| crystal | symmetry | system | method | electron affinity [eV] |
|---|---|---|---|---|
| (210) F3 N1 Sr3 surface | Pm3̄m | top layer SrN (out of Sr₂NF), then SrF (out of SrF₂) and Sr₂NF, from the bulk band edges | DFT-r2SCAN | 0.6 |
| (101̄) Cr1 O8 P2 Sb1 surface | P2₁/m | top layer O, then 2 O, from the bulk band edges | DFT-HSE06 | 4.0 |
| CaAl4O7 | C2/c | (20-1) surface, ending in Al over 2 O, from the bulk band edges | DFT-HSE06 | 1.7 |
| (101) stannite-type CFTSe surface | - | top layer Sn, then Se, from the bulk band edges | DFT-HSE06 | 4.1 |